{"formula": "LiLa2AuO2Te2", "sg": "P-4m2", "case": "N substituting for O (site 2 of 2), 1 in 8", "xc": "SevenNet-l3i5 (machine-learned potential)", "substitutional energy [eV]": 3.94}
{"formula": "Sr2Pd2Bi3", "case": "slab cut parallel to the (100) plane, thickness ≈ 11 Å, indices referred to the ordered cell", "xc": "HSE06 hybrid DFT", "density of states within about 0.2 eV of the Fermi energy [states/eV per atom]": 0.224}
{"formula": "WIr3Co2(1 1 0) surface", "sg": "C2/m", "case": "7.6 Å thick layer", "xc": "r2SCAN meta-GGA", "total magnetic moment per atom [Bohr magnetons per atom]": 0.72}
{"formula": "Pd4CuAgSn8", "sg": "C2/m", "xc": "BLYP", "density of states within about 0.4 eV of the Fermi energy [states/eV per atom]": 0.384}
{"formula": "Ti4Pt3NiGe4", "sg": "R3m", "case": "Co_Ni, 1 in every 4 substituted", "xc": "DFT-LDA", "theoretical largest energy gap near the Fermi level [eV]": 0.873, "theoretical occupied-unoccupied gap [eV]": 0.000}
{"formula": "CsSrCaO6I", "sg": "R3", "xc": "SevenNet-0 (machine-learned potential)", "elastic Debye temperature θD [K]": 308.1}
{"formula": "WCoGe", "sg": "P-62m", "xc": "HSE12s", "theoretical Eg [eV]": 0.00}
{"formula": "CoPdZrSi2", "sg": "F222", "xc": "r2SCAN meta-GGA", "volume [Å³ per atom]": 14.5}